Calculated properties

formula & symmetry & functional & net magnetic moment μ [μ_B/atom] \\
\hline
PtSnBr$_6$ & R-3, No. 148 & rev-vdW-DF2 & 0.00 \\